Computed values

r2SCAN+rVV10 shifted to the HSE06 gap run on LuCsGeS₃ (space group #11) finished: refractive index (589 nm, 8° from c) = 2.37, index of refraction at 589 nm approximately perpendicular to the bc-plane = 2.68, index of refraction for b-polarized light (589 nm) = 3.16
r2SCAN shifted to the HSE06 gap run on NdBi2O4Br (space group P4/mmm) finished: index of refraction at 589 nm for light polarized perpendicular to the c-axis = 2.43, refractive index at 589 nm for light polarized along c = 2.29